At the r2SCAN+rVV10 level, the reaction Hf(NMe2)4 → C8H23HfN4* + H* (by C-H scission; Hf(NMe2)4 = tetrakis(dimethylamido)hafnium) at a full inhibitor layer of 1-octanethiol (bound by OctSH → C8H17S* + ½ H2; 6.1 per nm²), less one molecule per cell, on bare Cu(111) surface (1.48 nm² cell) (remark: not checked against measurements; from a constrained structure, not a true saddle) shows a transition-state energy (relative to the separated reactants) of 3.85 eV and an activation barrier (from the adsorbed state) of 4.46 eV.
At the r2SCAN+rVV10 level, the reaction [C2H3O2]* + Ru(EtCp)(NC4H4) → EtCp* + [C2H3O2]Ru(NC4H4) (Ru(EtCp)(NC4H4) = (ethylcyclopentadienyl)(pyrrolyl)ruthenium) at a full inhibitor layer of acetic acid (bound by AcOH + OH* → C2H3O2* + H2O; 3.4 per nm²), less one molecule per cell, on amorphous SiO₂ with 4.1×10¹⁴ OH/cm² (1.45 nm² cell) (remark: not checked against measurements; from a constrained structure, not a true saddle; one patch of a glass that a learned potential made; the slab has a lower form) shows a transition-state energy (relative to the separated reactants) of 2.46 eV and an activation barrier (from the adsorbed state) of 3.48 eV.